DFT results

amorphous InGaZnO4 (cooled at 270 K/ps), Ga atom (bonded to 4 O; 3.79 Å from the defect) at interstitial H (charge -1; as H on metal; nearest metals In at 1.9 Å, In at 1.9 Å, Zn at 2.9 Å, Ga at 3.1 Å and Zn at 3.7 Å)
functional: r2SCAN
remark: such values missed their lab check; a learned potential made the glass; usually not the lowest form at this charge
⁷¹Ga quadrupole coupling C_Q (eQV_zz/h): 35.8 MHz
quadrupolar asymmetry: 0.24